Computed values

YTlSe2 (#166) by PBEsol (remark: without LO-TO splitting) -> maximum zone-center phonon frequency (no LO-TO splitting) 197 1/cm
YAg2B2C (#139) by PET-OMat-S (machine-learned potential) (remark: without LO-TO splitting) -> maximum zone-center phonon frequency (no LO-TO splitting) 1455 1/cm
AlB2-type YB2 (#191), biaxially strained by +1.5% in the (10-10) plane, cell otherwise fixed by PBEsol (remark: without LO-TO splitting) -> maximum zone-center phonon frequency (no LO-TO splitting) 622 1/cm
ZrTaAl2 (#123) by r2SCAN (remark: without LO-TO splitting) -> maximum zone-center phonon frequency (no LO-TO splitting) 315 1/cm
GaBAs2 (#115), +2% (001) biaxial strain by PBEsol (remark: without LO-TO splitting) -> maximum zone-center phonon frequency (no LO-TO splitting) 592 1/cm
BaGaSiH (#156) by PET-OMAD-S (machine-learned potential) (remark: without LO-TO splitting) -> maximum zone-center phonon frequency (no LO-TO splitting) 1115 1/cm
zincblende CdSe, at p = 4.5 GPa by PBEsol (remark: without LO-TO splitting) -> maximum zone-center phonon frequency (no LO-TO splitting) 191 1/cm; vs experimental value: CdSe (zincblende, F-43m) at ambient pressure: zone-centre TO phonon 169 cm⁻¹ (300 K)
cubic perovskite CsCaF3 (#221), at p = 2 GPa by PBEsol (remark: without LO-TO splitting) -> maximum zone-center phonon frequency (no LO-TO splitting) 401 1/cm
rocksalt TiC (#225), +0.8% (110) biaxial strain by PET-OMAD-S (machine-learned potential) (remark: without LO-TO splitting) -> maximum zone-center phonon frequency (no LO-TO splitting) 518 1/cm
macedonite (PbTiO3), at p = 10 GPa by PET-OMAD-S (machine-learned potential) (remark: without LO-TO splitting) -> maximum zone-center phonon frequency (no LO-TO splitting) 583 1/cm; vs experimental value: PbTiO3 (tetragonal, P4mm) at ambient pressure: highest zone-centre phonon 794 cm⁻¹ (single crystal, A1(LO3) mode, Raman)
LiMgRhSn (#216) by PBEsol (remark: without LO-TO splitting) -> maximum zone-center phonon frequency (no LO-TO splitting) 372 1/cm
LiMg (P-6m2), on the lattice of LiPt by PET-OMAD-S (machine-learned potential) (remark: without LO-TO splitting) -> maximum zone-center phonon frequency (no LO-TO splitting) 554 1/cm
half-Heusler LiMgP by PBEsol (remark: without LO-TO splitting) -> maximum zone-center phonon frequency (no LO-TO splitting) 348 1/cm
W2MoN3 (#187) by PET-MAD-S 1.6 (machine-learned potential) (remark: without LO-TO splitting) -> maximum zone-center phonon frequency (no LO-TO splitting) 479 1/cm
Hf2ZrNbN4 (#119) by PBEsol (remark: without LO-TO splitting) -> maximum zone-center phonon frequency (no LO-TO splitting) 552 1/cm
CaCAs2 (R-3m) by PBEsol (remark: without LO-TO splitting) -> maximum zone-center phonon frequency (no LO-TO splitting) 1106 1/cm